Computed values

reaction Ni(dmap)2* → Ni(dmap)* + dmap* on Si-terminated NiSi2(111), dmap: 1-dimethylamino-2-propoxide
functional: rev-vdW-DF2
length of the breaking Ni-N bond in the transition state: 2.08 Å
imaginary frequency of the transition state (magnitude, rigid slab): 50 cm⁻¹
Q_ads^TS (Bader, net): -0.33 e
ZPE correction to the forward barrier: -0.05 eV

gaseous Fe(C2Me2)(CO)3, name: (2-butyne)tricarbonyliron
functional: r2SCAN-D4//ωB97X-D3(BJ)
remark: not checked against measurements; the double hybrid and the other functionals disagree
vertical ionisation energy (VIE): 8.23 eV
electron affinity (vertical): 1.25 eV
AEA: 1.66 eV
anion VDE: 1.91 eV

Σ3 (44-5)/(-2-27)[1-10] asymmetric tilt grain boundary in fcc Al
functional: r2SCAN + Landauer transport
remark: this method missed its lab check
areal resistance: 0.254 fΩ m²
average reflection probability R for electrons incident from the (44-5) grain: 25.2 %
average reflection probability R for electrons incident from the (-2-27) grain: 27.7 %
Landauer–Büttiker conductance per unit area: 1.043 ×10¹⁵ S/m²

TaSi2 in P6_222, hexagonal
functional: r²SCAN
formation energy from the elements: -0.46 eV per atom
measured: formation enthalpy -27.9 kcal/mol (298 K)

N_O in amorphous In-Ga-Zn-O (In:Ga:Zn = 5:1:3), at an O site originally bonded to Ga at 1.92 Å, Zn at 2.14 Å, In at 2.26 Å, In at 2.28 Å
functional: HISS
remark: a learned potential made the glass; not checked against measurements, and a related check on crystals missed; a single hole may be bound too weakly; one site in one model
donor level (+/0) below Ec: 0.20 eV
acceptor level (0/−) below Ec: 1.54 eV
donor level (+/0) above Ev: 2.85 eV
acceptor level (0/−) above Ev: 1.51 eV

the reaction MoO2(NH2)Cl* → MoO2Cl* + NH2* on Mo/N-terminated β-Mo2N(001)
functional: harmonic transition-state theory on optB88-vdW//rev-vdW-DF2
remark: the same calculation in rev-vdW-DF2 missed its lab check on barriers
log10 of the forward rate coefficient in s⁻¹ at 200 °C: 3.9
log10 of the forward rate coefficient in s⁻¹ at 300 °C: 5.5
log10 of the forward rate coefficient in s⁻¹ at 400 °C: 6.7
log₁₀(k_−1/s⁻¹), reverse step, per site with θ = 1 for each reacting adsorbate, T = 300 °C: 11.8

gaseous TaH⁺, quartet, cation of: tantalum monohydride
functional: ωB97X-D3(BJ)
d(Ta–H): 1.733 Å

elementary step Cu(CH3NC(CH3)NCH2)* ⟶ Cu* + CH3NC(CH3)NCH2* on Al-terminated θ-phase CuAl2(001)
functional: r2SCAN+rVV10//rev-vdW-DF2
remark: the same calculation in rev-vdW-DF2 missed its lab check; no saddle, as the path falls straight to the products
forward barrier on the proposed reaction coordinate, measured from the adsorbed reactant: 0.20 eV

amorphous InGaZnO4 cooled from the melt at 270 K/ps, In atom (bonded to 5 O at 2.09 to 2.23 Å), defect-free, quenched sample 3
functional: r2SCAN with semicore states
remark: such values missed their lab check, which had only other elements; a learned potential made the glass
indium-115 quadrupolar coupling C_Q: 251 MHz

amorphous Si3N4 with 4.3×10¹⁴ cm⁻² NH2 and 4.3×10¹⁴ cm⁻² NH, reaction Ru(chd)(CO)3 → RuC9H8O3(NH2)* (in which the surface's Si-N bond parts, with what it took from the surface in brackets; Ru(chd)(CO)3 = tricarbonyl(1,3-cyclohexadiene)ruthenium) at a full inhibitor layer of butanal (bound by butanal → C4H8O*; 0.9 per nm²), 1.16 nm² cell, gas at 10 Pa
functional: transition-state theory on r2SCAN+rVV10
remark: not checked against measurements; its edge-sharing tetrahedra may be unusually reactive; one patch of a glass that a learned potential made; the slab has a lower form; with estimated vibrations
log10 of the pre-exponential factor for the reaction from the adsorbed state in s⁻¹ at 250 °C: 11.2
log10 of the surface reaction rate constant relative to the adsorbed state, k in s⁻¹, T = 250 °C: -1.3

CaCoSi in P4/nmm, tetragonal, r2SCAN structure
functional: LAK + Boltzmann transport with a constant mean free path
remark: not checked against measurements; without dispersion, so weakly bound layers or chains may lie too far apart
orbital magnetoresistance with the field perpendicular to the current (three-axis average, field × mean free path = 100 T nm): 0.36 %
orbital magnetoresistance with the field perpendicular to the current (three-axis average, field × mean free path = 1000 T nm): 14 %
ordinary (orbital) longitudinal magnetoresistance averaged over three axes at a field–mean-free-path product of 100 T nm: 0.11 %
ordinary (orbital) longitudinal magnetoresistance averaged over three axes at a field–mean-free-path product of 1000 T nm: 4.0 %

clean (100) surface of TiN, benzoic acid adsorbed, 1.16 nm² cell
functional: r2SCAN+rVV10
adsorption-induced dipole moment per cell, positive if its positive end points away from the surface: -0.26 e Å
work function change upon adsorption: 0.38 eV
ZPVE contribution to the adsorption energy: -0.04 eV
harmonic ΔS of adsorption at 250 °C and 1 bar: -201 J/(mol K)

single Nb_Si defect 3.1 Å beneath the Si-terminated (111) surface of C54-TiSi2, axes a < b < c
functional: rev-vdW-DF2
remark: the clean surface is partly reconstructed
vertical offset of Nb above the highest atoms of the clean substrate: -2.98 Å
Nb displacement from the ideal lattice site: 0.21 Å
shortest d(Nb–Si): 2.66 Å
shortest d(Nb–Ti): 2.66 Å
net Bader charge of Nb: 0.40 e
maximal displacement magnitude among host atoms: 0.26 Å

gaseous MgCl(OtBu), name: (tert-butoxo)chloromagnesium
functional: ωB97X-D3(BJ)
Hirshfeld partial charge on magnesium: 0.74 e
Hirshfeld partial charge on chlorine: -0.37 e
total Hirshfeld charge of the OC(CH₃)₃ fragment: -0.37 e

loss of one H atom from adsorbed CH2CNHCH2 to the Ru(0001) surface, leaving CH2CNHCH* and H*
functional: rev-vdW-DF2
remark: this method missed its lab check
reaction barrier measured from the adsorbed reactant: 0.49 eV

the gas-phase dissociative ionization e⁻ + ZnCl(NEt2) → ZnCl⁺ + NEt2 + 2 e⁻
functional: r2SCAN-D4//ωB97X-D3(BJ)
remark: not checked against measurements
thermochemical threshold at 0 K: 11.92 eV